## F_Al defect 2.1 Å beneath the Al/Ru-terminated (110) surface of RuAl
rev-vdW-DF2 results
height of F relative to the top atomic plane of the clean surface: -1.61 Å
Δr(F) relative to the lattice site: 0.52 Å
shortest F–Ru distance: 2.13 Å
net charge on fluorine (Bader partitioning): -0.66 e
maximum relaxation distance of any host atom: 0.15 Å

## bare TiN(100), reaction C2H3O2* → CH3* + CO2 at a full inhibitor layer of acetic acid (bound by AcOH → C2H3O2* + ½ H2; 5.6 per nm²), 1.78 nm² cell
transition-state theory on rev-vdW-DF2//r2SCAN+rVV10 results
remark: r2SCAN+rVV10 missed its lab check on layers' densities and losses; a higher saddle may lie on the way; with estimated vibrations
Arrhenius E$_a$,fwd at 250 °C: 2.48 eV
log10(k$_f$/s⁻¹) at 250 °C: -10.6
log10 of the rate constant of the reverse reaction in s⁻¹ at 250 °C: 9.9

## H-terminated Si(110) (one H per top-layer Si atom), reaction PH3 → PH2* + H* (opening one of the surface's Si-Si bonds), in-plane cell area 1.25 nm²
rev-vdW-DF2//r2SCAN+rVV10 results
remark: not checked against measurements
adsorbed-product state energy with respect to the isolated reactants: 0.23 eV

## B_Co defect 0.9 Å beneath the Co/Si-terminated (100) surface of CoSi, relaxed B position: off-site
r2SCAN+rVV10 on rescaled rev-vdW-DF2 geometries results
remark: the same calculation in rev-vdW-DF2 missed its lab check on pure metals; the slab may have a lower magnetic state; the clean slab may be magnetic
E$_{sub}$ (B from BH$_3$(g) − 3/2 H$_2$(g), Co to FM bulk Co): 1.22 eV

## ZnInGaO4 (R3m), Er-on-In substitution, ordered model, q = 0, defect density 1e20 cm⁻³, orientational average
PBEsol (partly with r2SCAN force constants) + T-matrix and Boltzmann transport results
remark: the same calculation in r2SCAN missed its lab check; the real, disordered material conducts heat much less well; probably a little high, from the phonon mesh
reduction in lattice thermal conductivity at 300 K: 9.4 %
Δ(1/κ) at 300 K: 4.5 m K/kW

## non-crystalline SiO$_2$ with 1 mol of OH per 6 mol of Si (simulation cell Si$_{36}$O$_{75}$H$_6$), reaction Si-O + H2 → Si-H + H-O of one molecule with one Si-O bond, on average for 3 bonds taken as representative
r2SCAN on r2SCAN+rVV10 geometries results
remark: barely checked against measurements; the glass is a bond-switching model; probably about 0.2 eV too low, to judge by coupled cluster on molecules
transition state energy E$_{TS}$ (referenced to the free gas and pristine glass): 2.73 eV
ΔE‡ relative to the molecule's lowest minimum beside the bond: 2.40 eV

## 4H-carborundum (#186), Fe$_\text{Si}$, 4H polytype, charge -2, spin 2, on the hexagonal site of Si, about Cs symmetry, nucleus: Si with 4 C at 1.82 to 1.91 Å, 3.07 Å from the atom with the most spin, mean of 3 alike
HSE06 hybrid DFT results
remark: sensitive to the k-mesh
integrated spin magnetization in the atom's Voronoi volume: 0.021 electrons
s-projected spin magnetization within the atom's PAW sphere: 0.003 electrons
p-projected spin magnetization within the atom's PAW sphere: 0.004 electrons
d-orbital spin population in the atom's PAW sphere: 0.005 electrons

## gaseous (dimethylamino)trimethylsilane (SiMe3(NMe2)), N atom (bonded to 2 C and Si), molecule in isolation
r2SCAN+rVV10 results
d(N–C): 1.45 Å
d(N–Si): 1.73 Å

## a-SiO$_2$ terminated by OH at an areal density of 4.1 nm⁻², band of the antisymmetric Si-O stretch of O bonded to two Si (one mode per cell) at the reacting site after the step O-H* + SiHCl3 → O-SiHCl2* + HCl, 1.5 nm² per periodic cell
rev-vdW-DF2 results
remark: not checked against measurements; one small patch, and a learned potential made the glass; the product may have lower forms
IR band intensity per simulation cell (electric field along the surface normal): 210 km/mol

## gas-phase EI fragmentation GeBr$_2$I$_2$ + e⁻ → [GeBr$_2$I]⁺ + I + 2e⁻
CCSD(T)//ωB97X-D3(BJ) results
remark: not checked against measurements
thermodynamic threshold energy at 0 K: 10.22 eV

## a (111) superlattice of perovskite SrTiO3 and BaTiO3, 3 and 1 cation planes in turn, stress-free, space group P1, pseudocubic axes a ≤ b ≤ c
DFT-LDA results
remark: not checked against measurements
a-axis length: 3.877 Å
b: 3.879 Å
c lattice parameter: 3.880 Å
unit-cell volume per formula unit (V/Z): 58.35 Å3
mean angle subtended at a shared anion by adjacent octahedral cations: 175.1 deg
maximum deviation from 90° of the angles between lattice vectors: 0.1 deg

## Al(N(CH$_3$)$_2$)2Cl(ad) → Al(N(CH$_3$)$_2$)Cl(ad) + N(CH$_3$)$_2$(ad) on IrAl(110) (Al/Ir-terminated)
rev-vdW-DF2 results
remark: this method puts whole depositions too far uphill
ΔE of reaction with adsorbates at infinite separation: 0.08 eV

## an O vacancy near the interface of amorphous ZrO2 on amorphous Al2O3, 3.1 Å into the amorphous ZrO2 from interface 2, at a site bonded to 2 Zr
TASK results
remark: one site in one model; shallow levels aren't counted; a lower structure may be missing
stable charge state at the VBM of amorphous ZrO$_2$: 2 e
defect charge state with the Fermi level at the conduction band edge of amorphous ZrO$_2$: 0.00 e

## baddeleyite (zirconium(IV) oxide), Fe$_\text{Zr}$, charge 0, spin 2, about C1 symmetry, nucleus: O with 1 Fe at 2.00 Å and 3 Zr at 2.20 to 2.36 Å, 2.0 Å from the atom with the most spin
DD-PBE0 on HSE06 geometries results
remark: the ground state is unsure
¹⁷O A$_{iso}$: -3.54 MHz
anisotropic part b of the ¹⁷O hyperfine interaction (A∥ = a$_{iso}$ + 2b): 1.94 MHz
¹⁷O nuclear quadrupole coupling e²Qq/h: -4.19 MHz
integrated spin magnetization in the atom's Voronoi volume: -0.012 electrons

## Pt(111)-supported Ir6 cluster, non-reacted adsorption configuration
RPBE results
remark: the same calculation in r2SCAN+rVV10 missed its lab check; the program warned about an electronic state
energy of the heaped or upright form less the flat-lying form: 0.61 eV

## an isolated pair of neutral K and Tl atoms, lowest electronic state found, relative to the separate atoms
scalar-relativistic CCSD(T) results
remark: not checked against measurements
potential energy of interaction with the atoms 0.4 Å apart: 4135.6 eV
potential energy of interaction with the atoms 0.45 Å apart: 2936.7 eV
potential energy of interaction with the atoms 0.5 Å apart: 2143.2 eV
potential energy of interaction with the atoms 0.6 Å apart: 1222.5 eV
potential energy of interaction with the atoms 0.7 Å apart: 721.4 eV
potential energy of interaction with the atoms 0.8 Å apart: 436.8 eV

## polar orthorhombic (Pca21) HfO2 with Sc on 6.25% of the cation sites and compensating vacancies on 1.56% of the O sites, (111) film at -2% biaxial strain, one quasi-random Hf30Sc2O63 cell
r2SCAN meta-GGA results
remark: not checked against measurements
mean static relative permittivity at constant strain: 20.2
static relative permittivity ε$_r$ along the film normal at constant strain: 21.3
one third of the trace of the optical dielectric tensor: 4.69
clamped static relative permittivity along a (long axis): 18.1
static dielectric tensor component ε$_{22}$ at constant strain: 21.3
ε$_{33}$^S (static, polar axis c): 21.3

## regular O atom near the interface of amorphous SiO2 on β-Ga2O3(-201), 5.8 Å into the amorphous SiO2 from interface 2, total charge +1, reaction: among the atoms of O-H, a step that breaks O-H and forms O-H
r2SCAN meta-GGA results
remark: one path at one site in one model; a more direct path may be much lower; not checked against measurements
activation barrier in the forward direction: 1.61 eV
reverse activation energy: 1.30 eV

## gas-phase reaction AlCl2(NEtMe) → AlCl2(NHMe) + C2H4
r2SCAN-D4//PBE0-D3(BJ) results
remark: not checked against measurements
H$_{TS}$ − H$_{reactants}$ at 298 K, single step: 292.5 kJ/mol

## amorphous Si3N4 with 4.3 NH2 and 4.3 NH per nm², carrying the product of Mo(C6H6)2 → Mo(C6H6)* + C6H6, reaction Mo(C6H6)* + H2 → MoH(C6H6)* + H* (with that H on an atom that held the fragment, with further changes of bonds), in-plane cell area 1.16 nm²
HSE06-D3(BJ)//r2SCAN+rVV10 results
remark: not checked against measurements; a lower path may exist; includes a rearrangement of the surface; its edge-sharing tetrahedra may be unusually reactive; one patch of a glass that a learned potential made; the adsorbed molecule has a nearly broken bond; the precursor's own reaction is doubtful; the slab has a lower form
transition-state energy relative to the adsorbed state: 1.58 eV

## clean (0001) surface of ruthenium, reaction TiCl4 → TiCl4* (between the inhibitors) at a full inhibitor layer of bis(dimethylamino)dimethylsilane (bound by SiMe2(NMe2)2 → SiC6H17N2* + ½ H2; 1.9 per nm²), 1.57 nm² supercell, gas pressure 10 Pa
transition-state theory on r2SCAN+rVV10 results
remark: not checked against measurements; from a constrained structure, not a true saddle; other bonds change too; the inhibitors move aside, over an unknown barrier; the top may be a constrained point on the way into the layer; with estimated vibrations
log10 of the rate constant of the reverse reaction in s⁻¹ at 250 °C: 0.2

## In$_2$O$_3$(111) (bixbyite, hydroxylated, 3.4 bridging OH/nm²), band of the O-H stretch of OH bonded to two In (one mode per cell) at the reacting site before the step O-H* + MoO2Cl2 → O-MoO2Cl* + HCl, 1.8 nm² per periodic cell
rev-vdW-DF2 results
remark: not checked against measurements
IR band intensity per simulation cell (electric field along the surface normal): 12 km/mol

## alpha-germanium, C$_\text{Ge}$, uncharged
HSE06 (partly with r2SCAN force constants) + T-matrix results
remark: not checked against measurements
ν$_{res}$ for phonon scattering: 3.9 THz

## Nb (Im-3m), Mn on Nb's site at the 1/2⟨111⟩ screw dislocation, Burgers vector 1/2⟨111⟩, line along ⟨111⟩, one defect per 8.5 Å of line
r2SCAN on PBEsol geometries results
remark: this method missed its lab check in other metals; only the best place tried, as it's hardly bound or is repelled
dislocation binding energy E$_b$ (E$_b$ > 0 means attraction): 0.00 eV